Calculated properties

1. Na2LiNb3O6 (Cm): MACE-MPA-0 (machine-learned potential) bulk elastic modulus 123 GPa